When H* + MoBr4* → HBr* + MoBr3* on Si-terminated Mo3Si(110) is calculated with rev-vdW-DF2 (remark: this method puts whole depositions too far uphill), the ΔEr (each adsorbed species calculated separately) is 0.40 eV.
We ran r²SCAN on V_Mo at the (110) stacking fault (SF) in moly disilicide [I4/mmm] (R = 1/4[1-11]) (remark: not checked against measurements) and found that its segregation energy at the site closest to the fault plane (negative = bound) is 0.317 eV and its ΔE_seg (most favorable site near the fault, negative = segregation favored) is -0.330 eV.
We ran PBEsol on wurtzite-phase Al0.75Sc0.25N in which 4.17% vacancies on the cation sublattice are compensated by 4.17% vacancies on the nitrogen sublattice (no applied stress, one SQS realization with cell contents Al34Sc12N46) (remark: the same calculation in r2SCAN+rVV10 missed its lab check) and found that its square of the thickness-mode electromechanical coupling factor kt is 29.1 %.
We ran ωB97M-V//ωB97X-D3(BJ) on the gas-phase reaction Hf(CH3)2Cp2 + cyclo[OSiH2OSiH2OSiH2OSiH2] → Hf(OSiH2OSiH2OSiH2OSiH2CH3)(CH3)Cp2 (second reactant: a molecular model of a siloxane ring of four Si; surface modeled: silica) and found that its κ_Eck at 100 °C for the highest-lying TS is 1, its κ_Eck at 200 °C for the highest-lying TS is 1, its κ_Eck at 300 °C for the highest-lying TS is 1 and its κ_Eck at 400 °C for the highest-lying TS is 1.
We ran LC-ωPBE-D3(BJ)/SMD//B3LYP-D4 on the cleavage of the Ge–Si bond by aqueous NH2O⁻ in the Ge(SiH3)(OH)2-SiH3 cluster model of SiGe (plus 3 explicit H2O, etchant conc. 1 M, proceeding associatively) (remark: this method missed its lab check) and found that its Gibbs energy change ΔG for forming the prereaction complex from the separated reactants at 25 °C is -3.3 kJ/mol, its ΔG at 25 °C from the separated reactants to the first transition state (Ge–O bond formation with hydrogen transfer) is 14.4 kJ/mol, its ΔG of the first intermediate (adduct) vs. separated reactants at 25 °C is 8.6 kJ/mol, its Gibbs free energy change ΔG on going from the separated reactants to the second TS (Ge–Si scission) at 25 °C is 89.8 kJ/mol, its relative Gibbs energy ΔG of INT2 (bond cleaved, incoming group bound to the central atom, 25 °C, separated reactants as zero) is 80.2 kJ/mol and its free energy of the third activated complex (H transfer) relative to the sum of the individual reactant free energies at 25 °C is 82.2 kJ/mol.
We ran r2SCAN+rVV10 on the band of the C-H stretch of CH bonded to two C and Hf (8 modes per cell) at the reacting site after the step O-H* + Hf(MeCp)2Me(OMe) → O-Hf(MeCp)2(OMe)* + CH4 on (101)-oriented alpha-cristobalite SiO2 with 4.9 Q3 Si-OH surface sites per nm² (cell covering 1.6 square nanometres) (remark: the product may have lower forms) and found that its average length of the bonds undergoing the stretching vibration is 1.081 Å and its bond-projected interatomic force constant in Cartesian coordinates is 33.6 eV/Å².
When a Cl atom (bonded to 3 Pd of the surface) of the adsorbed product of the step MoO2Cl2 → MoO2Cl* + Cl* on bare Pd(111) slab (at a coverage of 0.95/nm²) is calculated with PBEsol ΔSCF on r2SCAN+rVV10 geometries (remark: its lab check passed, but had no case like this; the product may have lower forms), the chlorine 2p3/2 electron binding energy below the Fermi level after calibration against a single experimental peak is 198.10 eV.
We ran r2SCAN-D4//ωB97X-D3(BJ) on the gas-phase dissociative ionization e⁻ + Mo(NtBu)2(OH)2 → Mo(NtBu)(OH)2 + NtBu⁺ (rearranged) + 2 e⁻ (remark: not checked against measurements; a ground state's spin is unsure) and found that its 0 K thermochemical limit for the reaction is 10.65 eV.
We ran harmonic transition-state theory on r2SCAN+rVV10//rev-vdW-DF2 on *SiBrCl2 → *SiCl2 + *Br on Mo5Si3(110) (Si-terminated) (remark: the same calculation in rev-vdW-DF2 missed its lab check on barriers) and found that its decadic logarithm of the forward rate coefficient in s⁻¹ at 200 °C is 10.4, its decadic logarithm of the forward rate coefficient in s⁻¹ at 300 °C is 10.8, its decadic logarithm of the forward rate coefficient in s⁻¹ at 400 °C is 11.1 and its log10 of the reverse rate constant in s⁻¹ at 300 °C, per site at unit coverages is 1.3.
We ran RPBE//rev-vdW-DF2 on SiBrI2 adsorbed on the (10-12) facet of NbSi2 with Si as the terminating layer (remark: the same calculation in rev-vdW-DF2 missed its lab check) and found that its formation energy with HBr(g), SiH4(g), HI(g) and H2(g) as reference species is -2.22 eV.
We ran r2SCAN+rVV10//rev-vdW-DF2 on the decomposition SiHCl2* → SiCl2* + H* over Ni-terminated δ-Ni2Si(100), indexed with b < a < c (remark: the same calculation in rev-vdW-DF2 missed its lab check) and found that its forward activation barrier from the adsorbed reactant is 0.30 eV.
We ran r2SCAN+rVV10 with HSE06 band edges on chlorine replacing sulfur in wurtzite cadmium monosulfide (remark: this method missed its lab check) and found that its maximum stable charge state, q_max is 1 e and its lowest stable net charge is 0.00 e.
When the gas-phase dissociative ionization e⁻ + W(O)Me → WMe + O⁺ + 2 e⁻ is calculated with ωB97M-V//ωB97X-D3(BJ) (remark: not checked against measurements), the 0 K thermochemical limit for the reaction is 21.06 eV.
We ran LAK + Boltzmann transport with a constant mean free path on Ta5As4 [I4/m] (r2SCAN-optimized geometry) (remark: not checked against measurements) and found that its relative resistivity change in a transverse magnetic field (orbital effect, averaged over three axes, B times mean free path of 100 T nm) is 2.9 %, its relative resistivity change in a transverse magnetic field (orbital effect, averaged over three axes, B times mean free path of 1000 T nm) is 67 %, its longitudinal orbital MR (three-axis average, field × mean free path = 100 T nm) is 1.9 % and its longitudinal orbital MR (three-axis average, field × mean free path = 1000 T nm) is 41 %.
We ran r²SCAN on gallium replacing aluminum in α-aluminum(III) oxide (q = 0) (remark: such values missed their lab check, which had only other elements) and found that its initial-state Al 2p BE shift vs. pristine bulk (one atom, 2.7 Å from defect center) is -0.01 eV, its initial-state contribution to the Al 2p XPS binding-energy shift from the pristine crystal, averaged over 3 atoms 2.8 Å from the defect centre is 0.02 eV, its initial-state contribution to the Al 2p XPS binding-energy shift from the pristine crystal, averaged over 2 atoms 3.2 Å from the defect centre is -0.01 eV and its initial-state Al 2p BE shift vs. pristine bulk (one atom, 3.5 Å from defect center) is -0.03 eV.
We ran binary-encounter-Bethe (BEB) theory on Hartree-Fock orbitals with an ωB97M-V threshold on gaseous AsO(OH)2 (name: dihydroxooxoarsenic) (remark: not checked against measurements; its ionization threshold is unsure) and found that its electron-impact total ionization cross section (TICS) at 12 eV is 0.120 Å², its electron-impact total ionization cross section (TICS) at 15 eV is 0.461 Å², its electron-impact total ionization cross section (TICS) at 20 eV is 1.70 Å², its electron-impact total ionization cross section (TICS) at 30 eV is 4.08 Å², its electron-impact total ionization cross section (TICS) at 50 eV is 6.40 Å² and its electron-impact total ionization cross section (TICS) at 70 eV is 7.21 Å².